formula	space group	system	method	remark	result
GaAl4Sb5	I-4	neutral Ga-on-Al antisite, 30-atom cell, from the pure elements	HSE06 hybrid DFT	doubtful: it includes the strain energy of another functional's geometry	ΔE_f 0.08 eV
AgVF6	R-3	Hg atom occupying an Ag lattice site, 1 in 4	r2SCAN+rVV10	-	net μ_spin per cell 1 μB; maximum site-projected spin moment 0.331 μB
SnGe3STe3	Pm	-	SevenNet-l3i5 (machine-learned potential)	-	cell volume per atom 28.5 Å³ per atom
Hf2TiVO8	Pmmm	Ta atom occupying a Hf lattice site (site 1 of 2), 1 in 6	r2SCAN meta-GGA	-	near-Fermi-level density of states (DOS, window half-width ≈ 0.4 eV) 0.162 states/eV per atom; spin polarization near the Fermi level 84.70 %; net μ_spin per cell 4 μB; maximum site-projected spin moment 1.125 μB
SnGe4	Cm	neutral Ge vacancy (site 6 of 8), 30-atom cell, Ge-rich	DFT-LDA	-	ΔE_f 1.90 eV
(100)-oriented Co2Pt surface	C2/m	3.9 Å film	HSEsol	-	theoretical electronic band gap 0.00 eV
NiBi2O6	P4_2/mnm	Cl atom occupying an O lattice site (next to 1 Ni), 1 in 24	DFT (PBEsol)	-	near-Fermi-level density of states (DOS, window half-width ≈ 0.4 eV) 0.396 states/eV per atom; spin polarization near the Fermi level 8.66 %; net μ_spin per cell 3.427 μB; maximum site-projected spin moment 1.008 μB
TiSn2TaS8	-	neutral S monovacancy (next to 1 Sn and 2 Ta) in a sheet, 36-atom cell	HISS+SOC	-	near-Fermi-level density of states (DOS, window half-width ≈ 0.4 eV) 0.124 states/eV per atom